Computed values

Crystal	Symmetry	Method	Remark	Directionally averaged hole effective mass (harmonic mean) [m_0]
GeC	No. 194	DFT (LDA)	doubtful: the gap is so narrow that the bands may be inverted	0.397